DFT results

According to LDA, AlSr2Zn3 (space group Cm) has a volume of 22.2 Å³/atom. At the GW (G0W0@r²SCAN) level, GaMgRhTi (space group F-43m) shows a calculated band gap of 1.17 eV. As measured, unstrained V2O5 (Pmmn) has an electronic permittivity of 4 and a refractive index of 2.42. According to r2SCAN, B-V2O5 (space group C2/c) (+1.5% shear strain between [001] and [010]) has a lowest optical phonon at the zone centre (negative if imaginary) of 105.5 cm⁻¹, a mean electronic relative permittivity of 7.925 and a long-wavelength refractive index (mean over directions) of 2.815. At the r2SCAN level, CaMo2O8Sr (space group I-4) shows a density of 4.490 g/cm³, a mean distance to the nearest neighbour of 1.898 Å, a lattice constant a of 5.323 Å, a lattice constant c of 11.68 Å, a mean distance from Sr to its 8 nearest neighbours of 2.559 Å and a mean distance from Ca to its 8 nearest neighbours of 2.497 Å. According to PBEsol, MgSSe4Zn4 (space group R3m) has a calculated smallest direct gap of 1.388 eV. At the SCAN level, BN2Na2Rb (space group I4/mmm) shows an electron effective mass of 0.41 m_e. At the PET-OMAD-S (machine-learned potential) level, zinc-blende Si0.5Ge0.5 (3 GPa) shows a longitudinal speed of sound in a polycrystal of 6.102 km/s, a transverse speed of sound in a polycrystal of 3.377 km/s and an elastic Debye temperature of 409.6 K. According to PET-OMAD-S (machine-learned potential), CaGeMg (space group P63mc) has a bulk modulus of 44 GPa. According to PET-OMAD-S (machine-learned potential), O4ScTa (space group I-4m2) (-2.25% uniaxial strain parallel to [001]) (remark: without LO-TO splitting) has a highest zone-center phonon of 676 cm-1. At the HSE12s level, FeMn3B2 (space group Fmm2) (+1% biaxial strain in the (001) plane) shows a calculated band gap of 0.00 eV. According to PET-OMat-S (machine-learned potential), BeAl2SiP4 (space group I-42m) has a lowest optical phonon at the zone centre (negative if imaginary) of 165.4 cm⁻¹. According to r²SCAN+D3(BJ), N4SiSnZn2 (space group I-4) has a calculated band gap of 1.89 eV. According to r2SCAN, LaCuAl3 (space group I4mm) has a resistivity at 300 K of 14.2 μΩ cm. At the r2SCAN level, Mo9Ti2V (space group Immm) shows a mean distance from Ti to its 8 nearest neighbours of 2.723 Å. According to optB88-vdW, Al3BNP3 (space group Cm) has a calculated smallest direct gap of 0.337 eV. At the BLYP level, BrI2Rb3 (space group P-3m1) shows an elastic Debye temperature of 118.9 K. Experimentally, KN3 (I4/mcm) has a density of 2.038 g/cm³. According to HSE06, KN3 (space group R-3m) has a density of 1.612 g/cm³, a mean distance to the nearest neighbour of 1.600 Å, a lattice constant a of 4.221 Å, a lattice constant c of 16.24 Å and a mean distance from the K site to its 6 nearest neighbours of 2.879 Å. According to PET-OMat-S+D3(BJ) (machine-learned potential), Hg7Se5Te2 (space group R3m) has an elastic constant C44 of 10.88 GPa, a Poisson's ratio (Hill average) of 0.369, a longitudinal speed of sound in a polycrystal of 2.786 km/s, a transverse speed of sound in a polycrystal of 1.269 km/s and an elastic Debye temperature of 135.4 K. According to PET-OMat-S+D3(BJ) (machine-learned potential), stibnite S3Sb2 (space group Pnma) (biaxial ε∥ = +1.5%, (001) plane) has an energy relative to the unstrained cell of 2.020 meV/atom and a mean in-plane stress, positive in tension of 0.911 GPa. According to HSE06, Cu3NiZr4 (space group P4/mmm) has a volume of 17.1 Å³/atom. According to PBEsol, MoSi2Ti (space group Pmm2) has a Poisson's ratio (Hill average) of 0.300, a longitudinal speed of sound in a polycrystal of 6.999 km/s, a transverse speed of sound in a polycrystal of 3.740 km/s and an elastic Debye temperature of 512.7 K. At the r²SCAN+D3(BJ)-ATM level, K2AlGaTe4 (space group I-42m) (remark: without LO-TO splitting) shows a highest zone-center phonon of 320 cm-1. At the r2SCAN level, ordered Ge0.5Si2.5N4 (space group F-43m) (-1.6% uniaxial strain parallel to [111]) shows a volume of 8.4 Å³/atom. At the HSE12s level, Mn2N (space group P63/mmc) shows a lowest optical phonon at the zone centre (negative if imaginary) of 126.5 cm⁻¹. According to PET-OMat-S (machine-learned potential), Sc2Sn (space group P63/mmc) has an elastic constant C44 of 36.15 GPa, a Poisson's ratio (Hill average) of 0.282, a longitudinal speed of sound in a polycrystal of 4.794 km/s, a transverse speed of sound in a polycrystal of 2.640 km/s and an elastic Debye temperature of 308.7 K. At the WC level, AgAlLaSr (space group F-43m) shows a density of states within about 0.2 eV of the Fermi level of 0.737 states/eV per atom and a mean Fermi velocity of 4.014 10⁵ m/s. According to LDA, Cs2H6NaSc (space group Fm-3m) (remark: without LO-TO splitting) has a highest zone-center phonon of 1341 cm-1. According to HSE06, AlCrNiTi (space group F-43m) has a largest spin moment on one atom of 3.763 μB. According to HSE06, AlHf4Ru (space group I422) has a formation energy of -0.32 eV/atom. According to AM05, cubic perovskite Br3CaCs (+1% uniaxial strain parallel to [001]) has a calculated band gap of 4.45 eV. According to HSE06, CaNi4O8 (space group R-3m) (-1% uniaxial strain parallel to [0001]) has a magnetic moment of 0.15 μB/atom. According to LDA+U, F6In2MnZn (space group Fm-3m) has an elastic constant C44 of 17.63 GPa, a Poisson's ratio (Hill average) of 0.374, a longitudinal speed of sound in a polycrystal of 4.678 km/s, a transverse speed of sound in a polycrystal of 2.098 km/s and an elastic Debye temperature of 294.2 K.